Relaxed structures from a DFT study of the gas-phase protolysis Si(CH3)3(N(CH3)2) + PH3 → CH3N(CH3)Si(CH3)2PH2 + CH4

They can include metastable forms and fragments. Learned potentials proposed many of the starting structures.

A free molecule (4 C, 14 H, 1 N, 1 P and 1 Si atoms, singlet), relaxed in ωB97X-D3(BJ):
21
pbc="F F F"
C 1.343 1.567 -0.38
H 1.927 1.661 0.559
H 1.926 0.954 -1.082
H 1.252 2.577 -0.817
N 0.028 0.99 -0.164
C -0.792 1.808 0.713
H -1.795 1.373 0.824
H -0.353 1.92 1.726
H -0.914 2.821 0.29
Si -0.135 -0.732 -0.102
C 0.782 -1.496 -1.539
H 1.874 -1.394 -1.445
H 0.471 -1.037 -2.491
H 0.556 -2.574 -1.586
C -1.945 -1.189 -0.147
H -2.044 -2.281 -0.258
H -2.475 -0.904 0.775
H -2.45 -0.709 -1
P 0.716 -1.669 1.772
H 1.938 -0.947 1.706
H 0.091 -0.74 2.647
